r2SCAN+rVV10//rev-vdW-DF2 predicts that the reaction AlH(Me-amd)* → Al(Me-amd)* + H* on Ru(0001) (Me-amd: N,N'-dimethylacetamidinate) (remark: the same calculation in rev-vdW-DF2 missed its lab check) has a forward activation barrier from the adsorbed reactant of 0.12 eV.
RPBE//rev-vdW-DF2 gives CH<sub>3</sub>NH<sub>2</sub>* decomposition to CH<sub>3</sub>NH* + H* over Mo/N-terminated β-Mo<sub>2</sub>N(001) a forward activation barrier from the adsorbed reactant of 1.23 eV and an energy of the activated complex relative to the reactant in the gas phase of 0.49 eV.
rev-vdW-DF2 gives the surface reaction W(OH)_ads → WO_ads + H_ads on single-crystal W(110) (remark: this method missed its lab check) a forward activation barrier from the adsorbed reactant of 0.91 eV.
RPBE//rev-vdW-DF2 predicts that the surface reaction AlH<sub>2</sub>I_ads → AlH<sub>2</sub>_ads + I_ads on single-crystal Mo(110) (remark: a bond is so stretched that an adsorbate may be little more than its pieces) has a forward activation barrier from the adsorbed reactant of 0.04 eV.
r2SCAN+rVV10//rev-vdW-DF2 predicts that the bond-breaking step that turns adsorbed N(CH<sub>3</sub>)<sub>3</sub> into adsorbed CH<sub>3</sub>N(CH<sub>2</sub>)CH<sub>3</sub> plus hydrogen adatom on Al/Sc-terminated Al<sub>3</sub>Sc(111) (remark: the same calculation in rev-vdW-DF2 missed its lab check) has a forward activation barrier from the adsorbed reactant of 1.33 eV and an energy of the activated complex relative to the reactant in the gas phase of 0.23 eV.
rev-vdW-DF2 predicts that the surface reaction CH<sub>3</sub>I_ads → CH<sub>3</sub>_ads + I_ads on single-crystal Ir(111) (remark: this method missed its lab check) has a forward activation barrier from the adsorbed reactant of 0.51 eV and an energy of the activated complex relative to the reactant in the gas phase of -0.55 eV.
optB88-vdW//rev-vdW-DF2 gives the reaction CpH* → (Cp)* + H* on Al/Ni-terminated NiAl(110) precovered with 6.4 Al(CH3) per nm² (A = 0.94 nm²) (remark: the same calculation in rev-vdW-DF2 missed its lab check on clean surfaces' barriers; the layer rearranges into a higher form than its reference, and a lower one may exist) a forward activation barrier from the adsorbed reactant of 2.56 eV, an activation energy of the reverse reaction from the separately adsorbed products of 1.25 eV and an energy of the activated complex relative to the reactant in the gas phase of 2.20 eV.
r2SCAN+rVV10//rev-vdW-DF2 gives the elementary step TiCl<sub>4</sub>* + * → TiCl<sub>3</sub>* + Cl* on Al<sub>3</sub>Ti(110) with Al termination (remark: the same calculation in rev-vdW-DF2 missed its lab check; may include the slab's own magnetism) a forward activation barrier from the adsorbed reactant of 0.51 eV and an energy of the activated complex relative to the reactant in the gas phase of -1.96 eV.
RPBE//rev-vdW-DF2 gives the reaction Co(iPr-dad)* → Co(CH3CH(CH3)NCHCNCH(CH3)CH3)* + H* on Co/Si-terminated CoSi(100) (iPr-dad: 1,4-diisopropyl-1,4-diazabutadiene) (remark: the program warned about an electronic state) a forward activation barrier from the adsorbed reactant of 0.36 eV.
optB88-vdW//rev-vdW-DF2 gives the reaction Rh(MeCp)* → Rh(cyclo[C(CH2)CHCHCHCH])* + H* on Rh(111) (remark: the same calculation in rev-vdW-DF2 missed its lab check) a forward activation barrier from the adsorbed reactant of 0.95 eV.
RPBE//rev-vdW-DF2 predicts that the reaction cod* → cyclo[CCH2CH2CHCHCH2CH2CH]* + H* on Si-terminated IrSi(011) (axes b < a < c) (cod: 1,5-cyclooctadiene) has a forward activation barrier from the adsorbed reactant of 1.08 eV and an energy of the activated complex relative to the reactant in the gas phase of 1.06 eV.
rev-vdW-DF2 gives cleavage of SiH<sub>3</sub>SiH<sub>2</sub>SiH<sub>2</sub>* into SiH<sub>2</sub>SiH<sub>2</sub>* and SiH<sub>3</sub>* on MnP-type RhSi(011) terminated by Si (axis convention b < a < c) (remark: this method missed its lab check) a forward activation barrier from the adsorbed reactant of 0.60 eV.